Calculations on orthorhombic CdTiO3 in Pnma (+1.6% uniaxial strain parallel to [001]) with mBJ yield a m_e* of 1.10 m0.
With rMS-RPBEl, we obtain for C17H10N5O8S4 in P-1 (remark: doubtful) a m_e* of 6.75 m0.
Calculations on Hf1 O8 Sn2 Zr1 in P422 with WC yield a m_e* of 0.45 m0.
Calculations on LiNa2VSe4 in I-42m with DFT-PBEsol yield a m_e* of 1.07 m0.
Calculations on Ba4 Ge3 O10 in I4/mmm with DFT-r2SCAN yield a m_e* of 0.30 m0.
Calculations on Al4 Ga3 In1 N8 in P3m1 (external pressure of 6 GPa) with GLLB-SC yield a m_e* of 0.36 m0.
Calculations on Lu2SeO5 in Aem2 (on the lattice of Bi2SeO5) with r²SCAN+rVV10 yield a m_e* of 0.96 m0.
With LAK, we obtain for Ag2 K1 O4 P1 in I-42m a m_e* of 0.43 m0.
Calculations on SiO2 in P6322 with DFT (LDA) yield a m_e* of 0.58 m0. When SiO2 (amorphous) is measured, the electron mass is 0.5 m_e (film, tunnelling effective mass, thermally grown thin oxide, Fowler-Nordheim tunnelling).
Calculations on C20H12F2N4O4 in C2/c (biaxial ε_∥ = +1.5%, (100) plane) with DFT (LDA) (remark: doubtful) yield a m_e* of 8.89 m0.
With DFT-r2SCAN, we obtain for Na2InBO4 in I-4 a m_e* of 0.43 m0.
Calculations on Au3 Hf1 Na1 Te4 in P-43m (biaxial ε_∥ = +2.4%, (001) plane) with DFT-r2SCAN yield a m_e* of 0.13 m0.
Calculations on ordered HfSe2.5S0.5 in Pm with r²SCAN+D3(BJ) (remark: doubtful) yield a m_e* of 0.40 m0.
Calculations on C18H8N4O2 in C2/m (external pressure of 6 GPa) with rVV10 (remark: doubtful) yield a m_e* of 1.43 m0.
With DFT-r2SCAN, we obtain for K3 Nb1 Se2 Te2 in Fmm2 a m_e* of 1.03 m0.
With vdW-DF3-opt2, we obtain for C8H5ClN4 in P-1 (at 4.5 GPa) (remark: doubtful: the cell isn't fully relaxed) a m_e* of 1.10 m0.